Relaxed structures from a DFT study of SiI3N(C(CH3)(NCH3))(CH3) adsorbed on Co/Si-terminated CoSi2(110)

They can include metastable forms and reference structures, such as a clean host or a free molecule. Learned potentials proposed many of the starting structures, and made any amorphous part.

A slab (C4Co40H9I3N2Si81), relaxed in rev-vdW-DF2 with the first 72 atoms held:
139
Lattice="13.1029 0 0 -4.3676 12.3535 0 0 0 27.5" pbc="T T F"
Co 0 0 6
Co 6.551 0 6
Si 2.184 0.772 6
Si 8.735 0.772 6
Si 0 2.316 6
Si 6.551 2.316 6
Co 2.184 3.088 6
Co 8.735 3.088 6
Si 4.368 3.861 6
Si 10.919 3.861 6
Si 2.184 5.405 6
Si 8.735 5.405 6
Co -2.184 6.177 6
Co 4.368 6.177 6
Si 0 6.949 6
Si 6.551 6.949 6
Si -2.184 8.493 6
Si 4.368 8.493 6
Co 0 9.265 6
Co 6.552 9.265 6
Si 2.184 10.037 6
Si 8.735 10.037 6
Si 0 11.581 6
Si 6.551 11.581 6
Co 3.276 0 7.891
Co 9.827 0 7.891
Si 5.46 0.772 7.891
Si 12.011 0.772 7.891
Si 3.276 2.316 7.891
Si 9.827 2.316 7.891
Co -1.092 3.088 7.891
Co 5.459 3.088 7.891
Si 1.092 3.861 7.891
Si 7.643 3.861 7.891
Si -1.092 5.405 7.891
Si 5.46 5.405 7.891
Co 1.092 6.177 7.891
Co 7.643 6.177 7.891
Si 3.276 6.949 7.891
Si 9.827 6.949 7.891
Si 1.092 8.493 7.891
Si 7.643 8.493 7.891
Co -3.276 9.265 7.891
Co 3.276 9.265 7.891
Si -1.092 10.037 7.891
Si 5.46 10.037 7.891
Si -3.276 11.581 7.891
Si 3.276 11.581 7.891
Co 0 0 9.783
Co 6.551 0 9.783
Si 2.184 0.772 9.783
Si 8.735 0.772 9.783
Si 0 2.316 9.783
Si 6.551 2.316 9.783
Co 2.184 3.088 9.783
Co 8.735 3.088 9.783
Si 4.368 3.861 9.783
Si 10.919 3.861 9.783
Si 2.184 5.405 9.783
Si 8.735 5.405 9.783
Co -2.184 6.177 9.783
Co 4.368 6.177 9.783
Si 0 6.949 9.783
Si 6.551 6.949 9.783
Si -2.184 8.493 9.783
Si 4.368 8.493 9.783
Co 0 9.265 9.783
Co 6.552 9.265 9.783
Si 2.184 10.037 9.783
Si 8.735 10.037 9.783
Si 0 11.581 9.783
Si 6.551 11.581 9.783
Co 5.449 3.131 11.599
Co 7.687 6.139 11.627
Si 9.825 6.947 11.649
Co 3.251 9.305 11.606
Co 5.474 12.295 11.583
Co 3.283 0.019 11.691
Si 5.48 0.823 11.684
Si 12.012 0.76 11.723
Si 9.805 2.247 11.692
Si 3.291 2.342 11.667
Si 7.633 3.836 11.665
Si -1.08 5.402 11.664
Si 5.484 5.465 11.673
Co 1.126 6.163 11.708
Si 3.312 7.005 11.688
Si 7.615 8.45 11.7
Si 1.087 8.522 11.688
Co 9.799 9.27 11.662
Si -1.107 10.042 11.678
Si 5.457 9.976 11.694
Si -3.305 11.567 11.684
Si 3.268 11.618 11.697
Co 11.99 3.099 11.825
Si 1.123 3.837 11.757
Si 2.071 0.774 13.45
Si -0.126 7.042 13.426
Co 8.478 2.826 13.498
Si 4.495 4.055 13.516
Si 2.377 5.439 13.492
Co 10.846 6.125 13.461
Si -2.18 8.463 13.546
Co -0.007 9.337 13.536
Si 6.49 11.435 13.498
Si 0.129 11.632 13.541
Co 6.642 0.202 13.572
Si 8.922 0.571 13.601
Si 0.12 2.359 13.643
Co 2.366 3.091 13.593
Si 10.673 3.689 13.635
Si 8.669 5.208 13.608
Co 4.506 6.385 13.571
Si 6.777 6.778 13.639
Si 4.176 8.667 13.614
Co 6.456 9.074 13.592
Si 8.638 9.949 13.557
Si 2.206 10.146 13.564
Co 8.708 12.278 13.572
Si 6.257 2.468 13.696
N 11.132 3.094 15.235
H -0.185 5.055 15.213
C -0.538 2.952 15.479
H 8.375 12.341 15.455
H 11.169 0.817 15.815
C 0.015 4.288 15.976
I 3.227 2.542 16.079
H 9.227 3.129 16.127
C 12.175 0.628 16.211
H 1.093 4.298 16.174
C 10.273 3.328 16.403
N -0.254 1.881 16.47
H 10.336 4.362 16.788
H -0.508 4.588 16.898
H 7.74 12.352 17.108
H 10.55 2.639 17.217
Si 1.167 1.875 17.464
I -2.69 11.945 18.235
I 1.024 3.348 19.445

A slab (C4Co40H9I3N2Si81), relaxed in rev-vdW-DF2 with the first 72 atoms held:
139
Lattice="13.1029 0 0 -4.3676 12.3535 0 0 0 27.5" pbc="T T F"
Co 0 0 6
Co 6.551 0 6
Si 2.184 0.772 6
Si 8.735 0.772 6
Si 0 2.316 6
Si 6.551 2.316 6
Co 2.184 3.088 6
Co 8.735 3.088 6
Si 4.368 3.861 6
Si 10.919 3.861 6
Si 2.184 5.405 6
Si 8.735 5.405 6
Co -2.184 6.177 6
Co 4.368 6.177 6
Si 0 6.949 6
Si 6.551 6.949 6
Si -2.184 8.493 6
Si 4.368 8.493 6
Co 0 9.265 6
Co 6.552 9.265 6
Si 2.184 10.037 6
Si 8.735 10.037 6
Si 0 11.581 6
Si 6.551 11.581 6
Co 3.276 0 7.891
Co 9.827 0 7.891
Si 5.46 0.772 7.891
Si 12.011 0.772 7.891
Si 3.276 2.316 7.891
Si 9.827 2.316 7.891
Co -1.092 3.088 7.891
Co 5.459 3.088 7.891
Si 1.092 3.861 7.891
Si 7.643 3.861 7.891
Si -1.092 5.405 7.891
Si 5.46 5.405 7.891
Co 1.092 6.177 7.891
Co 7.643 6.177 7.891
Si 3.276 6.949 7.891
Si 9.827 6.949 7.891
Si 1.092 8.493 7.891
Si 7.643 8.493 7.891
Co -3.276 9.265 7.891
Co 3.276 9.265 7.891
Si -1.092 10.037 7.891
Si 5.46 10.037 7.891
Si -3.276 11.581 7.891
Si 3.276 11.581 7.891
Co 0 0 9.783
Co 6.551 0 9.783
Si 2.184 0.772 9.783
Si 8.735 0.772 9.783
Si 0 2.316 9.783
Si 6.551 2.316 9.783
Co 2.184 3.088 9.783
Co 8.735 3.088 9.783
Si 4.368 3.861 9.783
Si 10.919 3.861 9.783
Si 2.184 5.405 9.783
Si 8.735 5.405 9.783
Co -2.184 6.177 9.783
Co 4.368 6.177 9.783
Si 0 6.949 9.783
Si 6.551 6.949 9.783
Si -2.184 8.493 9.783
Si 4.368 8.493 9.783
Co 0 9.265 9.783
Co 6.552 9.265 9.783
Si 2.184 10.037 9.783
Si 8.735 10.037 9.783
Si 0 11.581 9.783
Si 6.551 11.581 9.783
Co 3.277 0.01 11.625
Si 5.453 0.793 11.649
Co -1.047 3.083 11.598
Co 5.487 3.088 11.634
Co 1.08 6.173 11.62
Co 7.605 6.22 11.605
Si -3.247 11.576 11.647
Si 12.033 0.781 11.692
Si 3.29 2.34 11.709
Si 9.863 2.353 11.697
Si 1.136 3.853 11.719
Si 7.648 3.904 11.661
Si -1.093 5.385 11.682
Si 5.429 5.405 11.693
Si 3.26 6.915 11.681
Si 9.803 6.902 11.676
Si 1.082 8.482 11.687
Co 3.29 9.264 11.667
Si -1.09 10.038 11.68
Si 3.261 11.588 11.688
Co 9.816 0.009 11.779
Si 7.574 8.525 11.753
Co 9.802 9.24 11.755
Si 5.48 10.031 11.754
Si -2.095 8.301 13.449
Co 0.116 0.004 13.492
Co 6.505 0.088 13.489
Si 8.646 0.96 13.517
Si 0.046 2.329 13.542
Co 8.836 3.342 13.504
Co 10.841 6.008 13.546
Si 6.532 6.911 13.534
Si 4.331 8.412 13.464
Co -0.029 9.217 13.539
Si 2.102 10.13 13.487
Si 8.644 10.092 13.505
Si -0.014 11.553 13.54
Si 6.644 11.59 13.544
Si 2.258 0.797 13.558
Si 6.632 2.448 13.611
Co 2.253 3.125 13.598
Si 11.121 3.711 13.61
Si 4.466 3.824 13.569
Si 2.117 5.449 13.563
Si 8.586 5.595 13.606
Co 4.333 6.147 13.575
Si -0.012 6.853 13.589
Co 6.488 9.227 13.806
C 10.565 0.036 15.208
N 9.454 0.739 15.184
N 6.218 9.395 15.748
H 4.398 10.485 15.664
H 4.199 8.787 16.147
H 7.964 1.847 16.167
C 4.862 9.673 16.247
I 9.657 8.956 16.347
H 7.953 11.748 16.265
C 11.421 0.002 16.428
C 8.968 1.454 16.372
H 9.637 2.296 16.611
H 11.735 1.029 16.688
Si 7.223 8.609 16.86
I 6.806 6.148 17.067
H 8.926 0.77 17.231
H 4.855 9.97 17.311
H 6.51 11.95 17.298
I 7.013 9.471 19.198

A slab (C4Co40H9I3N2Si81), relaxed in rev-vdW-DF2 with the first 72 atoms held:
139
Lattice="13.1029 0 0 -4.3676 12.3535 0 0 0 27.5" pbc="T T F"
Co 0 0 6
Co 6.551 0 6
Si 2.184 0.772 6
Si 8.735 0.772 6
Si 0 2.316 6
Si 6.551 2.316 6
Co 2.184 3.088 6
Co 8.735 3.088 6
Si 4.368 3.861 6
Si 10.919 3.861 6
Si 2.184 5.405 6
Si 8.735 5.405 6
Co -2.184 6.177 6
Co 4.368 6.177 6
Si 0 6.949 6
Si 6.551 6.949 6
Si -2.184 8.493 6
Si 4.368 8.493 6
Co 0 9.265 6
Co 6.552 9.265 6
Si 2.184 10.037 6
Si 8.735 10.037 6
Si 0 11.581 6
Si 6.551 11.581 6
Co 3.276 0 7.891
Co 9.827 0 7.891
Si 5.46 0.772 7.891
Si 12.011 0.772 7.891
Si 3.276 2.316 7.891
Si 9.827 2.316 7.891
Co -1.092 3.088 7.891
Co 5.459 3.088 7.891
Si 1.092 3.861 7.891
Si 7.643 3.861 7.891
Si -1.092 5.405 7.891
Si 5.46 5.405 7.891
Co 1.092 6.177 7.891
Co 7.643 6.177 7.891
Si 3.276 6.949 7.891
Si 9.827 6.949 7.891
Si 1.092 8.493 7.891
Si 7.643 8.493 7.891
Co -3.276 9.265 7.891
Co 3.276 9.265 7.891
Si -1.092 10.037 7.891
Si 5.46 10.037 7.891
Si -3.276 11.581 7.891
Si 3.276 11.581 7.891
Co 0 0 9.783
Co 6.551 0 9.783
Si 2.184 0.772 9.783
Si 8.735 0.772 9.783
Si 0 2.316 9.783
Si 6.551 2.316 9.783
Co 2.184 3.088 9.783
Co 8.735 3.088 9.783
Si 4.368 3.861 9.783
Si 10.919 3.861 9.783
Si 2.184 5.405 9.783
Si 8.735 5.405 9.783
Co -2.184 6.177 9.783
Co 4.368 6.177 9.783
Si 0 6.949 9.783
Si 6.551 6.949 9.783
Si -2.184 8.493 9.783
Si 4.368 8.493 9.783
Co 0 9.265 9.783
Co 6.552 9.265 9.783
Si 2.184 10.037 9.783
Si 8.735 10.037 9.783
Si 0 11.581 9.783
Si 6.551 11.581 9.783
Co 3.295 0.002 11.601
Co 5.463 3.039 11.611
Si 7.628 3.869 11.648
Co 1.089 6.194 11.632
Co 7.634 6.179 11.616
Co -3.256 9.27 11.612
Si 12.023 0.783 11.685
Si 3.262 2.327 11.702
Si 9.845 2.354 11.675
Co -1.069 3.099 11.655
Si 1.121 3.873 11.705
Si -1.1 5.426 11.704
Si 5.445 5.372 11.692
Si 3.282 6.921 11.694
Si 9.836 6.946 11.695
Si 1.041 8.494 11.714
Si 7.664 8.493 11.676
Co 3.261 9.281 11.678
Si -1.066 10.023 11.735
Si 5.465 10.021 11.685
Si -3.266 11.587 11.684
Co 9.786 0.026 11.773
Si 5.493 0.726 11.776
Si 3.242 11.616 11.789
Si 6.692 11.468 13.408
Co 0.04 0.003 13.545
Si 0.03 2.316 13.528
Si 6.521 2.332 13.531
Co 8.708 3.153 13.481
Si 10.891 3.887 13.53
Si 8.729 5.462 13.543
Si 4.43 8.398 13.474
Si -2.255 8.52 13.546
Co 6.583 9.207 13.534
Si 2.148 10.002 13.457
Si -0.125 11.653 13.547
Si 2.237 0.767 13.559
Si 8.678 0.868 13.619
Co 2.21 3.119 13.578
Si 4.463 3.762 13.591
Si 2.122 5.442 13.577
Co 4.356 6.101 13.566
Co -2.172 6.214 13.575
Si 0.035 6.915 13.569
Si 6.578 6.876 13.562
Si 8.803 9.996 13.591
Co -0.001 9.29 13.691
Co 2.129 12.223 13.945
N 8.858 0.296 15.277
C 3.366 11.822 15.506
H 4.546 10.041 15.683
H 10.573 1.287 15.922
N 6.522 0.174 16.038
H 7.583 2.003 16.085
C 3.717 10.531 16.215
C 9.905 0.488 16.276
I 0.053 9.402 16.328
H 2.887 9.814 16.276
H 5.842 2.16 16.428
H 6.146 11.933 16.432
C 6.731 1.541 16.599
Si 0.869 11.709 16.993
I 3.273 0.817 17.184
H 9.48 0.796 17.247
H 4.052 10.749 17.244
H 6.948 1.482 17.679
I 1.732 11.35 19.302

A slab (C4Co40H9I3N2Si81), relaxed in rev-vdW-DF2 with the first 72 atoms held:
139
Lattice="13.1029 0 0 -4.3676 12.3535 0 0 0 27.5" pbc="T T F"
Co 0 0 6
Co 6.551 0 6
Si 2.184 0.772 6
Si 8.735 0.772 6
Si 0 2.316 6
Si 6.551 2.316 6
Co 2.184 3.088 6
Co 8.735 3.088 6
Si 4.368 3.861 6
Si 10.919 3.861 6
Si 2.184 5.405 6
Si 8.735 5.405 6
Co -2.184 6.177 6
Co 4.368 6.177 6
Si 0 6.949 6
Si 6.551 6.949 6
Si -2.184 8.493 6
Si 4.368 8.493 6
Co 0 9.265 6
Co 6.552 9.265 6
Si 2.184 10.037 6
Si 8.735 10.037 6
Si 0 11.581 6
Si 6.551 11.581 6
Co 3.276 0 7.891
Co 9.827 0 7.891
Si 5.46 0.772 7.891
Si 12.011 0.772 7.891
Si 3.276 2.316 7.891
Si 9.827 2.316 7.891
Co -1.092 3.088 7.891
Co 5.459 3.088 7.891
Si 1.092 3.861 7.891
Si 7.643 3.861 7.891
Si -1.092 5.405 7.891
Si 5.46 5.405 7.891
Co 1.092 6.177 7.891
Co 7.643 6.177 7.891
Si 3.276 6.949 7.891
Si 9.827 6.949 7.891
Si 1.092 8.493 7.891
Si 7.643 8.493 7.891
Co -3.276 9.265 7.891
Co 3.276 9.265 7.891
Si -1.092 10.037 7.891
Si 5.46 10.037 7.891
Si -3.276 11.581 7.891
Si 3.276 11.581 7.891
Co 0 0 9.783
Co 6.551 0 9.783
Si 2.184 0.772 9.783
Si 8.735 0.772 9.783
Si 0 2.316 9.783
Si 6.551 2.316 9.783
Co 2.184 3.088 9.783
Co 8.735 3.088 9.783
Si 4.368 3.861 9.783
Si 10.919 3.861 9.783
Si 2.184 5.405 9.783
Si 8.735 5.405 9.783
Co -2.184 6.177 9.783
Co 4.368 6.177 9.783
Si 0 6.949 9.783
Si 6.551 6.949 9.783
Si -2.184 8.493 9.783
Si 4.368 8.493 9.783
Co 0 9.265 9.783
Co 6.552 9.265 9.783
Si 2.184 10.037 9.783
Si 8.735 10.037 9.783
Si 0 11.581 9.783
Si 6.551 11.581 9.783
Co 9.839 0.005 11.607
Co -1.097 3.099 11.614
Co 1.091 6.177 11.649
Co -3.274 9.288 11.631
Co 3.269 9.255 11.63
Si 5.437 10.053 11.636
Co -1.094 12.349 11.616
Si 5.461 0.73 11.698
Si 12.03 0.785 11.706
Si 3.258 2.309 11.695
Si 9.828 2.316 11.684
Co 5.482 3.068 11.706
Si 1.094 3.847 11.695
Si -1.1 5.423 11.668
Si 5.451 5.402 11.696
Si 3.272 6.954 11.661
Si 9.822 6.957 11.713
Si 1.075 8.507 11.704
Si 7.638 8.504 11.706
Si -1.076 10.031 11.707
Si -3.285 11.62 11.708
Si 3.26 11.565 11.671
Si 7.703 3.84 11.762
Co 7.644 6.15 11.824
Si 8.733 0.597 13.512
Si 6.651 2.228 13.458
Si 4.276 3.904 13.471
Si 10.967 3.916 13.502
Co -2.157 6.196 13.532
Co 4.3 6.198 13.512
Si 0.001 6.968 13.526
Si -2.204 8.517 13.538
Co 6.497 9.438 13.472
Si 8.732 10.114 13.488
Co 0.023 0.091 13.597
Si 2.256 0.736 13.556
Si -0.089 2.408 13.587
Co 8.823 2.924 13.634
Co 2.139 3.054 13.579
Si 2.144 5.383 13.55
Si 6.509 7.095 13.568
Si 4.366 8.515 13.568
Co 0.009 9.276 13.594
Si 2.222 9.963 13.559
Si -0.056 11.602 13.55
Si 6.554 11.709 13.6
Co 2.177 12.274 13.57
Si 8.732 5.287 13.735
N 7.245 7.024 15.172
C 7.968 5.842 15.548
H 5.212 5.926 15.817
H 6.358 8.837 15.759
I 9.521 2.465 16.142
H 9.758 6.954 16.064
C 7.118 8.122 16.13
N 7.004 4.843 16.2
H 8.064 8.678 16.244
C 9.126 6.163 16.498
C 5.689 5.352 16.629
H 9.766 5.287 16.663
I 5.694 1.643 16.787
H 5.018 4.508 16.848
Si 7.413 3.426 17.065
H 6.79 7.777 17.124
H 5.747 5.988 17.53
H 8.756 6.499 17.48
I 7.718 3.793 19.506
